{"formula": "rhombohedral SrNb2O3(PO4)2", "sg": "#167", "xc": "HSE", "formation energy [eV/atom]": -2.72}